First-principles data

Q: What does r2SCAN+rVV10 with HSE06 band edges give for a cubic CoSi2(111)/orthorhombic Sc2Te3(001) Schottky contact (remark: this method failed a lab check: a barrier's change between two metals on one substrate)?
A: The barrier height Φ_Bn is 0.182 eV and the barrier height Φ_Bp is 0.147 eV.

Task: estimate the r2SCAN+rVV10 with HSE06 band edges result for a cubic CaO(100)/orthorhombic SrBi2Ta2O9(100) junction.
Answer: valence band offset E_v(CaO) − E_v(SrBi2Ta2O9) -0.0754 eV and conduction band offset E_c(CaO) − E_c(SrBi2Ta2O9) 1.50 eV